Formula; Space group; System; Functional; Remark; net magnetic moment μ [Bohr magnetons per atom]
tetragonal Pt4NiCd intermetallic; P4/mmm, tetragonal; -; HSE06; doubtful; 0.3
orthorhombic Zr2CrMnCo2 intermetallic; Cmcm, orthorhombic; (100) in-plane biaxial strain of +3%; PBEsol; doubtful; 0.1
MnTe; P63/mmc; +2% biaxial strain in the (0001) plane; HSE06; -; 0.0
orthorhombic manganese rhodium tungsten oxide (MnRh2WO8); Cmmm, orthorhombic; (100) in-plane biaxial strain of -2.4%; PBEsol; -; 0.2
tetragonal FeIr4Al3 intermetallic; P4/mmm, tetragonal; -; HSE06; -; 0.6
tetragonal Ni8Li intermetallic; I4/mmm, tetragonal; -; r2SCAN+rVV10; -; 0.6
orthorhombic Mn4Sr2Si3Ge; Amm2, orthorhombic; under 4 GPa pressure; PBEsol; -; 0.7
hexagonal gadolinium copper germanide (GdCuGe); P63/mmc, hexagonal; -; PBEsol; -; 2.3
cubic calcium cobalt oxide (Ca3CoO); Pm-3m, cubic; uud state; LDA; -; 0.1
rhombohedral FeCaSb2O6; R3, rhombohedral; -; LAK; -; 0.4
Ag2Co8Ni; C2/m; on the lattice of Rh2Co8Ni; r2SCAN; -; 1.4
Mg6MnO8; Fm-3m; +0.5% uniaxial strain along [001]; BEEF-vdW; -; 0.2
cubic MnFe intermetallic; Pm-3m, cubic; -; r2SCAN+rVV10; -; 1.7
trigonal molybdenum iridium oxide (Mo2IrO6); P-3m1, trigonal; -; r2SCAN+SOC; not the ground state; 0.4
Fe5Si; P-3m1; +0.5% biaxial strain in the (0001) plane; WC; -; 1.6
hexagonal Co3N; -; -1.5% equibiaxial strain in (11-20), other strain components zero; vdW-DF2; -; 0.4
rhombohedral nickel molybdenum chloride (NiMoCl6); R-3, rhombohedral; -; PBEsol+SOC; -; 0.0
Fe2Pt2CoNi2; C2/m; on the lattice of Fe2Pt2PdNi2; PBEsol; -; 1.4
Heusler AlFeNi2; -; -; PBEsol; -; 0.8
cubic thallium manganese fluoride (TlMnF3); Pm-3m, cubic; -2% strain applied along the [001] axis; AM05; -; 0.0
tetragonal lanthanum iron zinc carbide (LaFe2Zn2C); P4/mmm, tetragonal; in the LaRu2Zn2C lattice; HSE06; -; 0.9
monoclinic zirconium niobium vanadium nitride (ZrNb2VN4); P2/m, monoclinic; magnetic moments reversed on every other (010) plane; HSE06; -; 0.0
Mn13Sn3; Pm-3m; -; r2SCAN; doubtful: the cell isn't fully relaxed; 2.9
Fe6PtPdNi2; P4mm; -3% biaxial strain in the (001) plane; PBEsol; -; 1.8
CrAlF6; Fm-3m; -; SCAN; -; 0.4
tetragonal FeCo2Ni intermetallic; P4/mmm, tetragonal; -; PBEsol+SOC; -; 1.6
orthorhombic PdCo2SiO4; Fmm2, orthorhombic; -; LDA+U; -; 0.8
tetragonal samarium silver germanide (SmAg2Ge2); I4/mmm, tetragonal; -; mTASK; -; 1.1
trigonal barium iron platinum oxide (BaFePtO6); P-31c, trigonal; magnetic moments reversed on every other (0001) plane; r2SCAN; doubtful: the cells may be in different spin or electronic states, so their differences needn't come from the stated change; 0.1
tetragonal scandium manganese cadmium carbide (Sc2MnCdC); P4/mmm, tetragonal; -; PBEsol; -; 0.0
rhombohedral Re2Ba6N6O; R-3, rhombohedral; +1.6% equibiaxial strain in (0001), other strain components zero; HSE06; -; 0.0
Ta2Ag9Ni; P4/mmm; -; HSE06; -; 0.4